According to TASK, substitutional gallium (Ga_Al) near the interface in an amorphous Al2O3-on-InGaZn4O7 stack, both layers amorphous (2.0 Å from interface 1 in a-Al2O3, coordinated by 4 O) (remark: one site in one model; shallow levels aren't counted) has a stable charge across the gap of amorphous InGaZn4O7 of 0.00 e.

At the HISS level, H_i point defect near the interface of a-HfO2 on a-InGaZn4O7 (amorphous InGaZn4O7 layer, 5.8 Å away from interface 1, bonded to 1 oxygen when the charge is +1 and to 1 indium when it is -1) (remark: one site in one model; shallow levels aren't counted) shows a stable charge across the gap of amorphous InGaZn4O7 of 1 e.